Computed values

When an extra Al atom in amorphous Ru46W28N26 (relaxed from the largest voids, mean over sites) is calculated with PBEsol on r2SCAN geometries (remark: the same calculation in r2SCAN missed its lab check; a learned potential made the glass; other atoms move most in some hops; the glass settled further at some sites; single hops understate the barrier to diffusion), the minimum migration energy for one hop is 1.40 eV and the solution energy at the transition state of the lowest-barrier hop (bulk Al reference) is 0.72 eV.